Simulation summary

r2SCAN meta-GGA predicts that Hf2 Mg3 O7 (Cmc2₁, No. 36) has an average volume per atom of 11.2 Å³/atom.
MACE-MPA-0 (machine-learned potential) gives Hg4 Se1 Te3 (P4̄m2, No. 115) an average volume per atom of 35.6 Å³/atom.
SevenNet-0 (machine-learned potential) predicts that Cu2 S1 Se1 (P3m1, No. 156) ((0001) biaxial strain, ε = -2.25%) has an average volume per atom of 18.0 Å³/atom.
GGA-PBE predicts that Co1 F4 Fe1 (Cmmm, No. 65) (under uniaxial strain of -1.6% in the [010] direction) has an average volume per atom of 12.2 Å³/atom.
GGA-PBEsol predicts that Co2 Cu1 Ni1 (P6̄m2, No. 187) has an average volume per atom of 10.6 Å³/atom.
GGA-PBEsol predicts that Ba1 O6 Sr1 Ti2 (Cm, No. 8) has an average volume per atom of 12.3 Å³/atom.
PBEsol+D3(BJ) gives Al1 Cd1 Cl1 S2 (P2/m, No. 10) (at 4.5 gigapascals) an average volume per atom of 19.8 Å³/atom.
GGA-PBE predicts that hexagonal CoNiP has an average volume per atom of 10.8 Å³/atom.